First-principles data

When K4IBrCl2F4 in Amm2 (-4.5% biaxial strain parallel to (001), zero out-of-plane strain) is calculated with HSE, the calculated direct gap Eg,dir is 3.242 eV.

We ran GGA-PBEsol on PtPdNi2Si2 in P4mm and found that its electrical resistivity at 300 K is 11 micro-ohm cm.

When MnCo in Pmma (under 2 GPa) is calculated with SOGGA, the mean density of states in a window of roughly ±0.2 eV centred on EF is 0.961 states/eV per atom and the average Fermi velocity is 2.817 10⁵ m/s.

We ran GGA-PBEsol on BeMn2O3 in Imm2 (remark: not the ground state) and found that its net magnetic moment μ is 1.7 μ_B/atom.

When RbGaTe2 in I4/mcm is calculated with rVV10, the calculated Eg is 0.5 eV.

We ran r²SCAN on Ba2N2Br in C2/c (-0.8% uniaxial strain along [100]) and found that its lowest optical phonon frequency at Γ (imaginary shown as negative) is 58.86 cm-1.

When BaSr3Si8 in R32 is calculated with r²SCAN, the B0 is 61 GPa.

We ran r²SCAN on ScCdPd4 in F-43m (at the lattice parameters of ScCdNi4) and found that its mean density of states in a window of roughly ±0.2 eV centred on EF is 0.284 states/eV per atom.